DFT results

[transition-state theory on r2SCAN+rVV10] bare W(110), reaction MoOF4 → MoOF4* (between the inhibitors) at a full inhibitor layer of butanethiol (bound by BuSH → C4H9S* + ½ H2; 6.1 per nm²), less one molecule per cell,, 1.48 nm² cell, gas at 10 Pa (remark: not checked against measurements; from a constrained structure, not a true saddle; the adsorbed precursor is ionized, so this holds only at about one per cell; the reference layer relaxed to a lower form; the top may be a constrained point on the way into the layer; with estimated vibrations): log10 of the prefactor of the reaction from the adsorbed state in s⁻¹ at 400 °C = 12.2, log10 of the first-order rate constant for reaction of the adsorbed species, in s⁻¹, at 400 °C = 10.3
[transition-state theory on optB88-vdW//r2SCAN+rVV10] Mo(110) surface covered by half a monolayer of oxygen on triply coordinated sites in a (2×1) pattern, MoCl5 adsorbed on a full inhibitor layer of (dimethylamino)trimethylsilane (bound by SiMe3(NMe2) → SiC3H9* + C2H6N*; 1.1 per nm²), less one molecule per cell,, surface cell area 1.82 nm² (remark: not checked against measurements; with estimated vibrations): Arrhenius desorption activation energy of the intact molecule at 400 °C = 2.29 eV, log10 of the molecular desorption rate constant in s⁻¹ at 250 °C = -4.4, log10 of the molecular desorption rate constant in s⁻¹ at 400 °C = 0.5, log10 of the molecular desorption rate constant in s⁻¹ at 550 °C = 3.7
[transition-state theory on ωB97M-V//r2SCAN+rVV10] a-HfO2 slab with 6.7 surface OH per nm², reaction O-H* + HfCp(OMe)3 → O-Hf(C5H5)(OMe)2* + MeOH (HfCp(OMe)3 = (cyclopentadienyl)trimethoxohafnium) at a full inhibitor layer of butanethiol (bound by BuSH + OH* → C4H9S* + H2O; 3.3 per nm²), less one molecule per cell,, supercell area 1.19 nm², p_gas = 10 Pa (remark: not checked against measurements; one patch of a glass that a learned potential made; with estimated vibrations): log10(r_net / s⁻¹) per site at 150 °C, competing reactions neglected = 3.7, log10(r_net / s⁻¹) per site at 250 °C, competing reactions neglected = 4.0, log10(r_net / s⁻¹) per site at 350 °C, competing reactions neglected = 3.1
[optB88-vdW//r2SCAN+rVV10] bare Ru(10-10), MoO2Cl2 adsorbed on a full inhibitor layer of (dimethylamino)trimethylsilane (bound by SiMe3(NMe2) → SiC5H14N* + ½ H2; 2.2 per nm²), 0.92 nm² cell (remark: not checked against measurements; its electronic state is in doubt; r2SCAN+rVV10's magnetism here may be an artefact): adsorption energy of the intact molecule, negative when bound = -3.46 eV
[transition-state theory on ωB97M-V//r2SCAN+rVV10] a-SiO2 slab with 4.1 surface OH per nm², reaction O-H* + Ru(tmm)(CO)3 → O-Ru(CO)3(tmm·H)* (Ru(tmm)(CO)3 = tricarbonyl(trimethylenemethane)ruthenium) at a full inhibitor layer of (dimethylamino)dimethyl(3,3,3-trifluoropropyl)silane (bound by SiMe2(C2H4CF3)(NMe2) + H* → SiC5H10F3* + C2H7N; 2.1 per nm²), supercell area 1.45 nm², p_gas = 10 Pa (remark: not checked against measurements; from a constrained structure, not a true saddle; one patch of a glass that a learned potential made; the slab has a lower form; with estimated vibrations): Arrhenius activation energy E_a with the adsorbed state as initial state, T = 250 °C = 1.40 eV, log10 of the first-order rate constant for reaction of the adsorbed species, in s⁻¹, at 250 °C = -1.6, log10 of the back-reaction rate constant in s⁻¹ at 250 °C = 4.1, log10 of the one-way (forward) rate per site in s⁻¹ at 250 °C, with no reverse reaction = -9.8
[transition-state theory on optB88-vdW//r2SCAN+rVV10] clean NiSi(010) facet (space group No. 62 in the Pnma setting, shortest lattice vector b), reaction Ru(EtCp)2 → Ru(EtCp)* + EtCp* (Ru(EtCp)2 = bis(ethylcyclopentadienyl)ruthenium) at a full inhibitor layer of (dimethylamino)trimethylsilane (bound by SiMe3(NMe2) → SiC5H14N* + ½ H2; 0.9 per nm²), supercell area 1.13 nm², p_gas = 10 Pa (remark: not checked against measurements; from a constrained structure, not a true saddle; the slab has a lower form; with estimated vibrations): log10(r_net / s⁻¹) per site at 150 °C, competing reactions neglected = -12.0, log10(r_net / s⁻¹) per site at 250 °C, competing reactions neglected = -8.6, log10(r_net / s⁻¹) per site at 350 °C, competing reactions neglected = -7.4
[r2SCAN+rVV10] clean (100) surface of copper, bis(ethylcyclopentadienyl)ruthenium adsorbed on a full inhibitor layer of (dimethylamino)trimethylsilane (bound by SiMe3(NMe2) → SiC5H14N* + ½ H2; 2.0 per nm²), surface cell area 1.01 nm² (remark: not checked against measurements; crowded by its periodic images): adsorption energy of the intact molecule, negative when bound = -0.81 eV
[optB88-vdW//r2SCAN+rVV10] β-Si3N4(0001) with 6.0 OH and 6.0 NH per nm², carrying the product of O-H* + Mo(PhEt)2 → O-Mo(PhEt)(PhEt·H)*, reaction Mo(PhEt)(PhEt·H)* + H2 → Mo(PhEt·H)(H2)* + PhEt (with the co-reactant's H-H bond parted), 1.50 nm² cell (remark: not checked against measurements; the reference surface relaxed to a lower form; the slab has a lower form; the surface rearranged as it relaxed): reaction energy between isolated reactants and isolated products = 0.44 eV
[transition-state theory on r2SCAN+rVV10] bare TiN(100), MoO2Cl2 adsorbed on a full inhibitor layer of butanoic acid (bound by nPrCOOH → C4H7O2* + ½ H2; 5.6 per nm²), less one molecule per cell,, 1.78 nm² cell, gas at 10 Pa (remark: not checked against measurements; it binds more strongly between the inhibitors; the adsorbed precursor is ionized, so this holds only at about one per cell; with estimated vibrations): log₁₀ of the equilibrium fractional surface coverage of the undissociated molecule at 400 °C, reactions excluded = -7.4
[transition-state theory on r2SCAN+rVV10] Si(100)(2×1) saturated with one NH2/H pair per dimer (all NH2 on one side of the row), bis(ethylcyclopentadienyl)ruthenium adsorbed on a full inhibitor layer of butanethiol (bound by BuSH + NH2* → C4H9S* + NH3; 3.4 per nm²), less one molecule per cell,, supercell area 1.18 nm², p_gas = 10 Pa (remark: not checked against measurements; crowded by its periodic images; with estimated vibrations): log₁₀ of the equilibrium fractional surface coverage of the undissociated molecule at 250 °C, reactions excluded = -4.7
[transition-state theory on optB88-vdW//r2SCAN+rVV10] wurtzite CoO(0001) with 5.7 bridging OH per nm² (a model of cobalt's native oxide), tetrakis(dimethylamido)hafnium adsorbed on a full inhibitor layer of 3-hexyne (bound by hexyne + H* → C6H11*; 2.8 per nm²), less one molecule per cell,, 1.40 nm² cell, gas at 10 Pa (remark: not checked against measurements; it binds more strongly between the inhibitors; rates may be too high at low temperature; this method nearly closes the oxide's gap; with estimated vibrations): log₁₀ of the equilibrium fractional surface coverage of the undissociated molecule at 250 °C, reactions excluded = -4.6
[transition-state theory on ωB97M-V//r2SCAN+rVV10] a-Al2O3 slab with 7.2 surface OH per nm², reaction Ru(dmpd)2 → Ru(dmpd)* + dmpd* (Ru(dmpd)2 = bis(2,4-dimethylpentadienyl)ruthenium), supercell area 2.22 nm², p_gas = 10 Pa (remark: r2SCAN+rVV10 missed its lab check on sticking probabilities; a higher saddle may lie on the way; an approximate top, which may be no true saddle; one patch of a glass that a learned potential made; other bonds change too; the product can fall back, so it assumes a further step that takes 1 s; the slab has a lower form; with estimated vibrations): log10(r_net / s⁻¹) per site at 150 °C, competing reactions neglected = -27.8, log10(r_net / s⁻¹) per site at 250 °C, competing reactions neglected = -25.3, log10(r_net / s⁻¹) per site at 350 °C, competing reactions neglected = -23.6, log10(r_net / s⁻¹) per site at 450 °C, competing reactions neglected = -22.4
[transition-state theory on HSE06-D3(BJ)//r2SCAN+rVV10] amorphous TiO2 with 4.1 OH per nm² plus the O-MoO2Br* groups left by O-H* + MoO2Br2 → O-MoO2Br* + HBr, H2 adsorbed, surface cell area 1.46 nm² (remark: not checked against measurements; one patch of a glass that a learned potential made; the precursor's own reaction is doubtful): Arrhenius desorption activation energy of the intact molecule at 250 °C = 0.03 eV, log10 of the molecular desorption rate constant in s⁻¹ at 150 °C = 12.1, log10 of the molecular desorption rate constant in s⁻¹ at 250 °C = 12.2, log10 of the molecular desorption rate constant in s⁻¹ at 350 °C = 12.3, log10 of the molecular desorption rate constant in s⁻¹ at 450 °C = 12.3